DFT results

At the G0W0 with the Bethe-Salpeter equation (from r2SCAN) level, hexagonal YGaO3 (P63cm) shows a calculated optical gap by G0W0 and the Bethe-Salpeter equation of 5.03 eV, an energy of the lowest direct exciton by G0W0 and the Bethe-Salpeter equation of 5.03 eV and a calculated binding energy of the exciton that the optical gap counts of 0.34 eV. At the the study of adsorption in HSE06 (starting from r2SCAN+rVV10's structures) level, the (102) surface plane of AgMg2GaTe4 (I-42m) shows an adsorption energy of O by HSE06 of 0.98 eV, an adsorption energy of S by HSE06 of 0.22 eV and an adsorption energy of O less that of S by HSE06 of 0.76 eV. According to r2SCAN, Bi3InS6 (P21/m) has an electronic permittivity by r2SCAN of 10.73. According to r2SCAN+rVV10, CuGePS (Pca21) has a shear modulus of 47 GPa and a Young's modulus of 119 GPa. At the r2SCAN level, ThAs2 (Pnma) shows an energy of formation of -1.22 eV/atom. According to r2SCAN, a neutral Zn-site vacancy in Mg2CdZnSe4 (Pmn21) (Zn-rich limit) has a defect formation energy of 4.19 eV. At the r2SCAN+rVV10 level, CdAsP (Pna21) shows a shear modulus of 26 GPa and a Young's modulus of 67 GPa. At the r2SCAN+rVV10 level, Sn3Se (Pmm2) shows a net moment of 0.00 μB/atom. According to r2SCAN, the (001) surface of HfTiAs (Pnma) has a work function of 3.96 eV. According to r2SCAN, a neutral Ge-site vacancy in Ti2GeN (P63/mmc) has a change of the net moment by a vacancy of 0.00 μB. At the r2SCAN level, Ca2V2O7 (P-1) (gap: HSE06, wavelength: 589, thickness: 500) shows a calculated Kane energy of the transition across the least direct gap of 0.00 eV. At the r2SCAN level, low quartz (SiO2) (nonmagnetic calculation) shows an energy of formation of -3.02 eV/atom. Measurements on SiO2 (alpha quartz, P3121) find a formation enthalpy of -910.94 kJ/mol. At the HSE06 level, HgGa2S2 (R-3m) shows a calculated band gap of 1.56 eV. According to r2SCAN+rVV10, AgPt2Se4 (Fd-3m) has a net moment of 0.00 μB/atom. According to r2SCAN, the (001) surface plane of Th5PSe4 (C2/m) has a surface energy of 0.95 J/m2. At the r2SCAN level, the (101) surface plane of LiHf24Si15 (Imm2) shows a surface energy of 2.18 J/m2. At the r2SCAN level, the (310) surface plane of GaTi8N4 (I4/m) (remark: on (310), next to Ti) shows a barrier to splitting adsorbed H2 in r2SCAN of 0.01 eV, an energy of H2's fragments side by side in r2SCAN of -2.45 eV and a transition-state energy for splitting H2 in r2SCAN of -0.54 eV. At the r2SCAN level, Ag7Zn(P2O7)4 (C2) shows an energy of formation of -1.64 eV/atom. According to an optimally tuned hybrid (PBE-based), Pb2Pa2O7 (Cmmm) has a tuned share of exact exchange at short range of 20.5 % and a spread of the Wannier function that it's tuned on of 1.44 Å². According to HSE06, Gd3Sc2Al3O12 garnet has a calculated least direct gap of 5.89 eV. According to r2SCAN+rVV10, Th4Ge3Se (I4/mmm) has an elongation of the equilibrium shape of 1.03, a flatness of the equilibrium shape of 1, a mean surface energy of the equilibrium shape of 1.10 J/m², a formation energy of a 5 nm particle of -0.906 eV per atom and a sphericity of the equilibrium shape of 0.82. According to r2SCAN, β-Co2As2O7 has a largest atomic moment of 2.58 μB, a magnetisation of 0.00 T and a lead of parallel spins over the best other order of -17 meV per magnetic atom. According to r2SCAN, thortveitite-type In2Ge2O7 (C2/m) has a bulk modulus of 150 GPa. At the r2SCAN level, Ni13Pt2 (P-1) shows an elongation of the equilibrium shape of 1.09, a flatness of the equilibrium shape of 1.03, a share of the equilibrium shape on its main form of face of 16 %, a mean surface energy of the equilibrium shape of 2.032 J/m², a formation energy of a 5 nm particle of 0.232 eV per atom and a sphericity of the equilibrium shape of 0.94.